First-principles data

| Crystal | Symmetry | Case | Functional | Remark | Result |
|---|---|---|---|---|---|
| amorphous oxide of Ga and Zn in the atomic ratio 5:1 | - | random atom, defect-free | r²SCAN ΔSCF | not checked against measurements; a learned potential made the glass | core-level O 1s binding-energy shift (relative to its element's mean in the defect-free film, mean over the 6 sites where it's bonded to 3 Ga and 1 Zn) 0.15 eV; core-level Zn 2p binding-energy shift (relative to its element's mean in the defect-free film, mean over 16 sites) -0.06 eV; core-level Zn 2p binding-energy shift (relative to its element's mean in the defect-free film, lowest of 16 sites) -0.54 eV; core-level Zn 2p binding-energy shift (relative to its element's mean in the defect-free film, highest of 16 sites) 0.34 eV; scatter (1σ) of the core-level Zn 2p binding-energy shift (over 16 sites) 0.24 eV; core-level Zn 2p binding-energy shift (relative to its element's mean in the defect-free film, mean over the 11 sites where it's bonded to 4 O) -0.06 eV |
| amorphous oxide with a metal composition of In:Ga:Zn = 2:1:2 | - | O atom (neighbours In at 2.02 Å (which has 5 O), In at 2.16 Å (5 O), In at 2.24 Å (4 O); 3.88 Å from the defect) at an O vacancy holding one H (charge -1; as H on metal; the missing O was bonded to 3 In and 1 Ga; nearest metals Ga at 1.8 Å, In at 2.2 Å, In at 2.4 Å, In at 2.5 Å and Ga at 3.4 Å) | HSE06 ΔSCF on r²SCAN geometries | not checked against measurements; a learned potential made the glass; it may ionize in a larger cell; metals trap two of the electrons, and in HSE06 such forms are almost never as stable as charge +1; without the cell's charged background, about 0.2 eV higher per unit of positive charge | core-level O 1s binding-energy shift (relative to its element's mean in the defect-free film) -0.86 eV |
| La2O3(0001) (hexagonal phase, clean surface) | - | O atom (in CHO2; bonded to C, and to 2 La of the surface) of reacted HCOOH (split into CHO2 (on La) and H (on O)), coverage 0.83 per nm² | HSE06 ΔSCF on r²SCAN+rVV10 geometries | its lab check passed, but had no case like this; the substrate's O line converged slowly; other products may be lower; a little less sure, as it converged slowly | core-level O 1s binding-energy shift (relative to the substrate's own line) 3.20 eV |
| amorphous Al2O3 film on amorphous InGaZn4O7 | - | O atom (bonded to 3 Al at 1.80 to 1.83 Å; 4.6 Å from the defect's centre; 0.2 Å into the amorphous Al2O3 from the interface) at an O vacancy (charge 0; 2.2 Å into the amorphous InGaZn4O7 from the interface) in a stack | r²SCAN ΔSCF on HSE06 geometries | atoms' shifts narrowly missed their lab check; one small model of the interface | core-level O 1s binding-energy shift (relative to the same atom without the defect) -0.03 eV |
| HfSiO4 | I41/amd | N on O's site next to a vacancy of O, charge +3, atom: O with 1 N at 1.57 Å, 1 Si at 1.72 Å and 1 Hf at 2.16 Å, 1.6 Å from the defect | HSE06 ΔSCF on r²SCAN geometries | such values missed their lab check | core-level O 1s binding-energy shift (relative to the perfect crystal) 3.01 eV |
| β-Ga2O3 | - | F_O–Zn_Ga complex, charge 0, on the O site with 3 Ga at 1.84 to 1.94 Å and the Ga site with 4 O at 1.84 to 1.87 Å, atom: O with 2 Ga at 1.81 to 1.88 Å and 1 Zn at 1.87 Å, 1.9 Å from the defect | r²SCAN ΔSCF | such values missed their lab check | core-level O 1s binding-energy shift (relative to the same site in the perfect crystal) -0.54 eV; core-level O 1s binding-energy shift (relative to the mean over O's sites in the perfect crystal) -0.42 eV; initial-state part of the O 1s shift (relative to the same site in the perfect crystal) -0.54 eV; final-state (screening) part of the O 1s shift (relative to the same site in the perfect crystal) 0.00 eV |
| baddeleyite-type HfO2 | - | Al_Hf–La_Hf complex, charge -2, atom: O with 1 Al at 1.83 Å, 1 Hf at 2.06 Å and 1 La at 2.30 Å, 1.8 Å from the defect | PBEsol ΔSCF on r²SCAN geometries | such values missed their lab check | core-level O 1s binding-energy shift (relative to the same site in the perfect crystal) -0.99 eV; core-level O 1s binding-energy shift (relative to the mean over O's sites in the perfect crystal) -1.23 eV |